First-principles data

- monoclinic HfO2 (P2_1/c, monoclinic), Zr–F complex (Zr_Hf–F_O), charge 0, spin 1/2, on the O site with 3 Hf at a mean 2.08 Å, about C1 symmetry, nucleus: Hf with 7 O at 2.05 to 2.28 Å, 3.57 Å from the atom with the most spin: PBEsol on HSE06 geometries (remark: hardly checked against measurements for such a metal; the isotropic part lacks core polarization) Hf-177 isotropic HFCC 5.62 MHz, ¹⁷⁷Hf anisotropic hyperfine parameter b (A∥ = a + 2b) 0.43 MHz
- HfZrO4 (Pc), La on Zr's site next to Y on Zr's site, polar orthorhombic phase, Hf and Zr in alternate (001) planes, charge -1, spin 1/2, about C1 symmetry, nucleus: Hf with 7 O at 2.03 to 2.26 Å, 2.06 Å from the atom with the most spin: DD-PBE0 on HSE06 geometries (remark: this charge is never the stable one; the isotropic part lacks core polarization) Hf-177 isotropic HFCC -24.4 MHz, ¹⁷⁷Hf anisotropic hyperfine parameter b (A∥ = a + 2b) -0.75 MHz